Computed values

When RbKMgH4 (I4mm) is calculated with PBEsol, the arithmetic mean of the Voigt and Reuss shear moduli is 16.40 GPa, the polycrystalline Young's modulus (Hill) is 39.51 GPa, the single-crystal elastic constant C11 is 48.69 GPa, the single-crystal elastic constant C12 is 13.90 GPa and the single-crystal elastic constant C13 is 10.20 GPa.

In experiments on InP (F-43m), the shear modulus is 33 GPa, the Young's modulus is 89 GPa, the Poisson's ratio is 0.36, the longitudinal speed of sound is 4.99 km/s and the transverse speed of sound is 3.08 km/s. In experiments on InP (sphalerite, F-43m), the Debye temperature is 424 K (200 K, calorimetric, from heat capacity at the stated temperature). We ran PBEsol on InP (Cmc21) and found that its arithmetic mean of the Voigt and Reuss shear moduli is 31.81 GPa, its polycrystalline Young's modulus (Hill) is 82.36 GPa, its ν_VRH is 0.295, its longitudinal acoustic velocity (polycrystalline average) is 4.780 km s⁻¹, its transverse elastic wave velocity in the polycrystal is 2.579 km s⁻¹ and its Debye temperature (elastic) is 291.9 K.

We ran MACE-MPA-0+D3(BJ) (machine-learned potential) on Si2Se3S (#4) and found that its arithmetic mean of the Voigt and Reuss shear moduli is 9.77 GPa, its polycrystalline Young's modulus (Hill) is 24.68 GPa, its max. Γ phonon freq. (computed cell) is 478.6 1/cm, its ΔH_mix relative to SiS2 (P21/c) and SiSe2 (P21/c) is 8.996 meV/atom and its ν_VRH is 0.263.

When ZnCdBe2S4 (#156) is calculated with MACE-MPA-0 (machine-learned potential), the arithmetic mean of the Voigt and Reuss shear moduli is 31.99 GPa, the polycrystalline Young's modulus (Hill) is 83.46 GPa, the single-crystal elastic constant C11 is 106.6 GPa, the single-crystal elastic constant C12 is 44.97 GPa, the single-crystal elastic constant C13 is 44.68 GPa and the single-crystal elastic constant C33 is 170.4 GPa.

When Ta2NbIr (Ama2) is calculated with PET-OMAD-S (machine-learned potential), the arithmetic mean of the Voigt and Reuss shear moduli is 105.0 GPa, the polycrystalline Young's modulus (Hill) is 272.7 GPa, the ν_VRH is 0.299, the longitudinal acoustic velocity (polycrystalline average) is 4.775 km s⁻¹, the transverse elastic wave velocity in the polycrystal is 2.556 km s⁻¹ and the Debye temperature (elastic) is 332.4 K.

When Zn4RbP2As (#123) is calculated with PBEsol, the arithmetic mean of the Voigt and Reuss shear moduli is 22.28 GPa, the polycrystalline Young's modulus (Hill) is 56.43 GPa, the single-crystal elastic constant C11 is 109.5 GPa, the single-crystal elastic constant C12 is 13.75 GPa and the single-crystal elastic constant C13 is 18.56 GPa.

We ran PBEsol on Ga2Al3Sb2As3 (#8) and found that its arithmetic mean of the Voigt and Reuss shear moduli is 35.89 GPa, its polycrystalline Young's modulus (Hill) is 90.50 GPa, its max. Γ phonon freq. (computed cell) is 349.4 1/cm, its ΔH_mix relative to Al5Sb2As3 (Cm) and Ga5Sb2As3 (Cm) is -9.920 meV/atom, its ν_VRH is 0.261 and its Vickers hardness (empirical model) is 5.420 GPa.

When Ba2SrCaS4 (P2/m) is calculated with PET-MAD-S 1.6+D3(BJ) (machine-learned potential), the arithmetic mean of the Voigt and Reuss shear moduli is 32.76 GPa, the polycrystalline Young's modulus (Hill) is 81.24 GPa, the ν_VRH is 0.240, the longitudinal acoustic velocity (polycrystalline average) is 4.991 km s⁻¹, the transverse elastic wave velocity in the polycrystal is 2.919 km s⁻¹ and the Debye temperature (elastic) is 315.0 K.

When Sc4Sb3Se (#221) is calculated with PET-OMAD-S (machine-learned potential), the arithmetic mean of the Voigt and Reuss shear moduli is 42.02 GPa, the polycrystalline Young's modulus (Hill) is 105.7 GPa, the single-crystal elastic constant C11 is 181.0 GPa, the single-crystal elastic constant C12 is 18.72 GPa, the single-crystal elastic constant C44 is 26.16 GPa and the ν_VRH is 0.258.

When Zn6S3SeTe2 (#156) is calculated with Stillinger-Weber (force field), the arithmetic mean of the Voigt and Reuss shear moduli is 35.44 GPa, the polycrystalline Young's modulus (Hill) is 95.08 GPa, the single-crystal elastic constant C11 is 175.9 GPa, the single-crystal elastic constant C12 is 89.09 GPa, the single-crystal elastic constant C13 is 66.24 GPa and the single-crystal elastic constant C33 is 125.4 GPa.

When NbTaCN (#187) is calculated with SevenNet-0 (machine-learned potential), the arithmetic mean of the Voigt and Reuss shear moduli is 120.7 GPa, the polycrystalline Young's modulus (Hill) is 316.5 GPa, the single-crystal elastic constant C11 is 424.2 GPa, the single-crystal elastic constant C12 is 161.1 GPa, the single-crystal elastic constant C13 is 187.2 GPa and the single-crystal elastic constant C33 is 651.7 GPa.

We ran PBEsol on InSrNaF6 (#149) and found that its arithmetic mean of the Voigt and Reuss shear moduli is 20.87 GPa, its polycrystalline Young's modulus (Hill) is 55.01 GPa, its single-crystal elastic constant C11 is 77.94 GPa, its single-crystal elastic constant C12 is 40.80 GPa, its single-crystal elastic constant C13 is 41.23 GPa and its single-crystal elastic constant C33 is 57.17 GPa.

When PtSrAs2O8 (#12) is calculated with SevenNet-l3i5+D3(BJ) (machine-learned potential), the arithmetic mean of the Voigt and Reuss shear moduli is 33.57 GPa, the polycrystalline Young's modulus (Hill) is 85.91 GPa, the ν_VRH is 0.280, the longitudinal acoustic velocity (polycrystalline average) is 4.428 km s⁻¹, the transverse elastic wave velocity in the polycrystal is 2.449 km s⁻¹ and the Debye temperature (elastic) is 338.2 K.

When IrCo2 (#187) is calculated with PET-OMat-S (machine-learned potential) (remark: not the ground state), the arithmetic mean of the Voigt and Reuss shear moduli is 112.9 GPa, the polycrystalline Young's modulus (Hill) is 284.2 GPa, the single-crystal elastic constant C11 is 381.4 GPa, the single-crystal elastic constant C12 is 122.2 GPa, the single-crystal elastic constant C13 is 103.6 GPa and the single-crystal elastic constant C33 is 346.0 GPa.

We ran PET-OMat-S (machine-learned potential) on CuRuRhTa (#216) and found that its arithmetic mean of the Voigt and Reuss shear moduli is 47.92 GPa, its polycrystalline Young's modulus (Hill) is 133.8 GPa, its single-crystal elastic constant C11 is 226.2 GPa, its single-crystal elastic constant C12 is 207.4 GPa, its single-crystal elastic constant C44 is 118.5 GPa and its ν_VRH is 0.396.

When CaSrNI (#166) is calculated with PET-OMAD-S+D3(BJ) (machine-learned potential), the arithmetic mean of the Voigt and Reuss shear moduli is 36.12 GPa, the polycrystalline Young's modulus (Hill) is 89.06 GPa, the single-crystal elastic constant C11 is 109.4 GPa, the single-crystal elastic constant C12 is 34.11 GPa, the single-crystal elastic constant C13 is 28.43 GPa and the single-crystal elastic constant C33 is 100.3 GPa.

We ran PET-OMAD-S (machine-learned potential) on NaSbSSe (#160) and found that its arithmetic mean of the Voigt and Reuss shear moduli is 17.23 GPa, its polycrystalline Young's modulus (Hill) is 45.03 GPa, its single-crystal elastic constant C11 is 71.94 GPa, its single-crystal elastic constant C12 is 25.96 GPa, its single-crystal elastic constant C13 is 21.21 GPa and its single-crystal elastic constant C33 is 69.43 GPa.

When AuPd2V (#123) is calculated with SevenNet-0 (machine-learned potential), the arithmetic mean of the Voigt and Reuss shear moduli is 49.15 GPa, the polycrystalline Young's modulus (Hill) is 135.0 GPa, the single-crystal elastic constant C11 is 275.5 GPa, the single-crystal elastic constant C12 is 118.4 GPa, the single-crystal elastic constant C13 is 152.5 GPa and the single-crystal elastic constant C33 is 205.6 GPa.

When ZnSiO3 (R32) is calculated with PBEsol, the arithmetic mean of the Voigt and Reuss shear moduli is 87.01 GPa, the polycrystalline Young's modulus (Hill) is 231.8 GPa, the single-crystal elastic constant C11 is 365.2 GPa, the single-crystal elastic constant C12 is 219.4 GPa and the single-crystal elastic constant C13 is 117.3 GPa.

When InAuScLi (#216) is calculated with PET-OMat-S (machine-learned potential), the arithmetic mean of the Voigt and Reuss shear moduli is 45.89 GPa, the polycrystalline Young's modulus (Hill) is 115.8 GPa, the single-crystal elastic constant C11 is 112.5 GPa, the single-crystal elastic constant C12 is 65.20 GPa, the single-crystal elastic constant C44 is 71.35 GPa and the ν_VRH is 0.262.

We ran PET-MAD-S 1.6 (machine-learned potential) on Lu2YLa3Se3S3 (#8) and found that its arithmetic mean of the Voigt and Reuss shear moduli is 37.82 GPa, its polycrystalline Young's modulus (Hill) is 98.16 GPa, its max. Γ phonon freq. (computed cell) is 271.6 1/cm, its ΔH_mix relative to LaYSeS (R3m) and LaLuSeS (R3m) is 0.703 meV/atom, its ν_VRH is 0.298 and its longitudinal acoustic velocity (polycrystalline average) is 4.398 km s⁻¹.

We ran PET-OMAD-S (machine-learned potential) on CdZnPt2Sr (#119) and found that its arithmetic mean of the Voigt and Reuss shear moduli is 23.24 GPa, its polycrystalline Young's modulus (Hill) is 64.33 GPa, its single-crystal elastic constant C11 is 111.0 GPa, its single-crystal elastic constant C12 is 67.04 GPa, its single-crystal elastic constant C13 is 88.93 GPa and its single-crystal elastic constant C33 is 151.4 GPa.

We ran PBEsol on Sb2O2S (#58) and found that its arithmetic mean of the Voigt and Reuss shear moduli is 36.82 GPa, its polycrystalline Young's modulus (Hill) is 90.86 GPa, its max. Γ phonon freq. (computed cell) is 576.2 1/cm, its ν_VRH is 0.234, its longitudinal acoustic velocity (polycrystalline average) is 4.117 km s⁻¹ and its transverse elastic wave velocity in the polycrystal is 2.427 km s⁻¹.

When Mg2CaS3 (#164) is calculated with PET-MAD-S 1.6 (machine-learned potential), the arithmetic mean of the Voigt and Reuss shear moduli is 48.68 GPa, the polycrystalline Young's modulus (Hill) is 119.5 GPa, the single-crystal elastic constant C11 is 134.8 GPa, the single-crystal elastic constant C12 is 42.94 GPa, the single-crystal elastic constant C13 is 40.62 GPa and the single-crystal elastic constant C33 is 139.6 GPa.